First-principles data

Compound, System, Theory, Result
In/Ta co-doped orthorhombic Pbcn HfO2 with 12.5% In and 12.5% Ta on the cation sites, "zero pressure, one Hf24In4Ta4O64 SQS", r2SCAN+rVV10, "effective coordination of In atoms 5.8; d_mean(In), bond length 2.148 Å; effective coordination of Hf atoms 5.8; d_mean(Hf), bond length 2.079 Å; effective coordination of Ta atoms 5.7; d_mean(Ta), bond length 1.983 Å"
In-doped polar orthorhombic ZrO2 (Pca2₁) with In on 12.5% of cation sites and charge-compensating vacancies on 3.12% of O sites, "zero pressure, one Zr28In4O62 SQS", r2SCAN+rVV10, "effective coordination of In atoms 5.9; d_mean(In), bond length 2.170 Å; effective coordination of Zr atoms 6.6; d_mean(Zr), bond length 2.141 Å; effective coordination of O atoms 3.4; d_mean(O), bond length 2.143 Å"